Computed values

crystal & case & theory & remark & nuclear quadrupole coupling constant C_Q of ¹⁷O [MHz] \\
\hline
a-InGaZnO₄ obtained at a quenching rate of 3 K ps⁻¹ & O atom (bonded to 2 In, 1 Ga and 1 Zn at 1.97 to 2.24 Å), defect-free, quenched sample 8 & r²SCAN with semicore states & such values missed their lab check; a learned potential made the glass; the sign means little, as η is near 1 & 1.94 \\